DFT results

| compound | space group | theory | result |
|---|---|---|---|
| PuRuB4 | Cmmm, no. 65 | r²SCAN | calculated band gap in the presence of spin-orbit coupling 0.00 eV |
| Mn2Ge3O8 | C2/m, no. 12 | r2SCAN+U | electron effective mass along b 0.31 mₑ; me*[001] 0.34 mₑ; effective mass of electrons normal to the (100) plane 0.39 mₑ |
| La8Sb3Te4S | R-3m, no. 166 | r2SCAN+rVV10 | avg. Bader vol. (La) 24.5 Å^3; avg. Bader vol. (Sb) 43.0 Å^3; avg. Bader vol. (Te) 43.2 Å^3; avg. Bader vol. (S) 31.9 Å^3 |
| AgAuZn2 | Cm, no. 8 | r²SCAN | DOS at EF with SOC 0.23 per eV per atom |
| KNiScCl6 | P312, no. 149 | r2SCAN+U+rVV10 | magnetization M 0.22 μB per atom |
| CsNa2PuI6 | R3, no. 146 | r2SCAN+rVV10 | formation enthalpy -1.49 eV atom⁻¹ |
| Mg3NiO4 | Pm-3m, no. 221 | GW (G0W0 from r2SCAN) | calculated lowest direct bandgap 4.51 eV; calculated band gap in the presence of spin-orbit coupling 4.50 eV; quasiparticle renormalization factor Z at the VBM 0.67; quasiparticle weight at the conduction band minimum 0.66 |
| Ca2Ni2Ga3 | C2/m, no. 12 | r²SCAN | avg. Bader vol. (Ca) 14.4 Å^3; avg. Bader vol. (Ni) 18.4 Å^3; avg. Bader vol. (Ga) 20.5 Å^3 |